First-principles data

According to HISS, an O vacancy near the interface of amorphous Al2O3 on amorphous InGaZn4O7 (5.1 Å into the amorphous Al2O3 from interface 2, at a site bonded to 3 Al) (remark: one site in one model; one charge is only metastable; the same calculation in HSE06 missed its lab check) has a trap energy ET − EV for the +1/0 transition, with respect to the a-InGaZn4O7 valence band of 4.13 eV.